Computed values

1. ordered Hf0.5Zr0.5O2 (space group #7), substitutional carbon on the oxygen site paired with substitutional magnesium on the hafnium site, polar orthorhombic phase, Hf and Zr in alternate (001) planes, charge -2, at a 3-fold site of O, C1 symmetry, local vibrational mode: the only one, mainly a stretch of O-C: r²SCAN fractional contribution of the defect's carbon atom to the kinetic energy of the mode 0.68, fractional contribution to the kinetic energy of the mode from one oxygen atom located 1.52 Å from the defect carbon 0.24
2. clean β-Si3N4(0001) surface, Si atom (in C5H16NSi2; bonded to N and 2 C, and to N of the surface) of reacted SiMe3(NHSiMe3) (split into C5H16NSi2 (on N and Si) and CH3 (on Si)), coverage 0.67 × 10¹⁴ cm⁻²: PBEsol ΔSCF on r2SCAN+rVV10 geometries (remark: not checked against measurements; the surface is metastable, as it has a lower form; other products may be lower) ΔEB(Si 2p3/2) vs. gas-phase SiMe3(NHSiMe3) Si bonded to N and 3 C 1.11 eV
3. Si0.5Ge0.5(100) passivated with OH on the Si end and H on the Ge end of every dimer, switching sides from one dimer to the next in the row, C atom (in C4H10Al; bonded to 3 H and C; one of 2 alike) of reacted AlEt3 (split into C4H11AlO (with OH from the slab, with no bond to the surface) and C2H5 (on Si)), coverage 0.82 × 10¹⁴ cm⁻²: HSE06 ΔSCF on r2SCAN+rVV10 geometries (remark: not checked against measurements; one random arrangement of the alloy; other products may be lower) carbon 1s core-electron binding energy shift (ΔCEBE) relative to the C site bonded to 3 H and one C in gaseous Al(C2H5)3 -0.94 eV
4. ordered Mg0.25Zn0.75Se (space group #215), substitutional sodium on the zinc site, chemically ordered alloy: r2SCAN with HSE06 band edges (remark: a further charge may be stable; this method missed its lab check) most positive thermodynamically stable charge state 0.00 e, minimum stable charge q_min -1 e
5. NH2O⁻-induced Si–Si cleavage of Si(SiH3)2F-SiH3 in water (cluster model for Si), associative pathway, 3 additional explicit waters, etchant concentration 1 mol/L: LC-ωPBE-D3(BJ)/SMD//B3LYP-D4 (remark: this method missed its lab check; rough, as its top isn't a saddle) largest free energy barrier at 25 °C measured from the reactants or any preceding on- or off-pathway minimum 85.2 kJ/mol, log10 of the pseudo-first-order Eyring rate constant per bond in s⁻¹ at 25 °C and 1 mol/L etchant -2.1
6. monoclinic HfO2 (space group P21/c), Lu on Hf's site next to interstitial Cu, charge 0, atom: O with 1 Cu at 1.89 Å, 2 Hf at 2.06 to 2.16 Å and 1 Lu at 2.22 Å, 1.9 Å from the defect: r²SCAN O Bader charge q (ground state) -1.28 e, change in O Bader charge relative to the perfect crystal 0.02 e
7. amorphous Ga2O3, O atom (neighbours Ga at 1.79 Å (which has 4 O), Ga at 1.82 Å (5 O)), defect-free, quenched sample 6, 1 eV broadening, energy scale calibrated to ZnO's measured peak: r2SCAN with half a core hole (remark: such values missed their lab check; a learned potential made the glass) onset energy of the oxygen K-edge NEXAFS spectrum at the 0.25 Mb level 531.88 eV, O K-edge XAS centroid (528–548 eV) 538.97 eV, X-ray absorption peak energy Ep (O K edge, 1st of 2 peaks) 536.7 eV, O K-edge absorption peak energy (2nd of 2 peaks) 538.7 eV
8. Mo (space group #229), ordered alloy with W on 1 of 16 Mo sites, uncharged Mo15W ordered cell, symmetry Pm-3m, pulled along [100] under uniaxial stress: GGA-PBEsol true stress at 12.5% tensile strain 30.1 GPa, true stress at 13.8% tensile strain 29.4 GPa, true stress at 15% tensile strain 28.0 GPa
9. the reaction Ru(EtCp)(dmpd)* → Ru(dmpd)* + (EtCp)* on Ru(0001) precovered with 7.5 NH per nm², 1.59 nm² cell, dmpd: 2,4-dimethylpentadienyl: harmonic transition-state theory on RPBE//rev-vdW-DF2 (remark: the layer has a lower arrangement that the search missed; DFT didn't follow the whole path; may be too fast, as any rise to the separated fragments isn't counted; the reactant is unbound in this method, so this means little) 200 °C forward rate constant, log10(k/s⁻¹) -12.1, 300 °C forward rate constant, log10(k/s⁻¹) -7.5, 400 °C forward rate constant, log10(k/s⁻¹) -4.3
10. the aqueous cleavage of the Si-Si bond of SiH(OH)-Si on an edge of a ten-atom cage cut from silicon and capped with H, as on a (100) face (a cluster model of silicon) by acid hydrolysis with H3O⁺, 3 further explicit waters, etchant at 1 mol/L, direct path with no adduct: LC-ωPBE-D3(BJ)/SMD//B3LYP-D4 (remark: this method missed its lab check; probably too high, as the hydronium must stay beside the bond) activation free energy at 25 °C (largest rise from the reactants or any earlier minimum) 152.0 kJ/mol, log10 of the pseudo-first-order Eyring rate constant per bond in s⁻¹ at 25 °C and 1 mol/L etchant -13.8
11. TMS-functionalized α-cristobalite SiO2(101) with 2.4 O-TMS and 2.4 OH per nm², F atom (in C4F6; bonded to C; F-C 1.38 Å; one of 3 alike) of reacted hexafluorobutadiene (turned into C5H3F6 (with CH3 from the slab, on Si)), coverage 0.61 × 10¹⁴ cm⁻²: HSE06 ΔSCF on r2SCAN+rVV10 geometries (remark: not checked against measurements; one of several forms of this termination; other products may be lower) F 1s chemical shift referenced to gas-phase C4F6, mean of 6 F bonded to C -2.81 eV
12. the first transition state in the aqueous cleavage of the Hf-O bond of Hf(OH)3-OTi(OH)3 (a cluster model of doped or mixed HfO2) by H3PO4, 3 further explicit waters, etchant at 1 mol/L, a path on which the metal first binds the new group; at this point: Hf-O forms: ωB97M-V/SMD//B3LYP-D4 Hf–O(leaving group) Wiberg bond index 0.62, Wiberg bond index of the forming Hf–O bond 0.12